Simulation summary

[GGA-PBEsol] ScTiIrGa (P4mm): lowest optical phonon frequency at Γ (imaginary shown as negative) = 107.2 1/cm